Simulation summary

r2SCAN+rVV10 predicts that an F atom (bonded to N; one of 3 alike) of intact adsorbed NF3 on hydroxylated (-111) face of monoclinic-phase HfO2 bearing 2.3 terminal and 2.3 bridging OH groups per square nanometer (surface coverage 0.76 nm⁻²) (remark: at best metastable, as a reacted form is lower) has a fluorine–nitrogen bond length of 1.36 angstrom and a height above the topmost non-hydrogen atom of the adsorbate-free surface of 1.4 angstrom. r2SCAN+rVV10 predicts that an F atom (bonded to N; one of 3 alike) of intact adsorbed NF3 on pristine AlN (10-10) facet (surface coverage 1.08 nm⁻²) (remark: at best metastable, as a reacted form is lower) has a fluorine–nitrogen bond length of 1.36 angstrom and a height above the topmost non-hydrogen atom of the adsorbate-free surface of 2.4 angstrom.